Simulation summary

zinc-blende Sn0.5Ge0.5, P = 1.5 GPa by PBE => atomic volume 29.0 A^3/atom
Ti2NbTa2C5 (R3m), -1% uniaxial deformation along [1-100] by PBEsol => atomic volume 10.5 A^3/atom